RPBE on r2SCAN+rVV10 geometries predicts that the short-circuited Ru(0001)/Pca2_1-Hf0.5Zr0.5O2(111)/Ru(0001) heterostructure (6 cation planes thick, ordered alloy, hcp Ru strained to fit the film, abrupt single-domain model, polarization counted from cubic fluorite, with 1/2 O removed and 1/2 F added for each outermost cation at its top interface) (remark: not checked against measurements; such voltages were far off in lab checks, mostly with the wrong sign) has a top-minus-bottom electron barrier asymmetry at D = 0, expressed as a voltage of -0.15 V. RPBE//rev-vdW-DF2 gives CH3CHCH2 adsorbed on Ru(10-11) (remark: the same calculation in rev-vdW-DF2 missed its lab check on binding energies) a harmonic Gibbs free energy of adsorption at 10 Pa and 200 °C of 0.69 eV, a harmonic Gibbs free energy of adsorption at 10 Pa and 300 °C of 0.96 eV and a harmonic Gibbs free energy of adsorption at 10 Pa and 400 °C of 1.22 eV. CCSD(T)//PBE0-D3(BJ) predicts that the gas-phase reaction YCp2(NHMe) → YCp2 + NHMe (remark: not checked against measurements; the program warned about an electronic state) has a BDE at 298 K of 391.8 kJ mol⁻¹. r2SCAN ΔSCF on r2SCAN+rVV10 geometries gives a surface O atom (bonded to H and 2 Al, and to In of the adsorbate; donating 2 H bonds to O; 0.1 Å above the adsorbate-free surface's top heavy atom) beside the adsorbed product of the step O-H* + InMe3 → O-InMe2* + CH4 on surface-hydroxylated (0001) α-Al2O3 (areal density of bridging OH = 15.3 nm⁻²) (surface concentration Γ = 0.73 nm⁻²) (remark: its lab check passed, but had no case like this; the product may have lower forms) an O 1s BE (vs. E_vac of the adsorbate-free surface, one-point calibration to experiment) of 536.04 eV, an O 1s binding energy shift relative to the substrate peak of 1.80 eV, an initial-state contribution to the O 1s core-level shift relative to the substrate peak of 1.41 eV and a core-hole screening contribution to the O 1s BE shift relative to the substrate signal of 0.39 eV.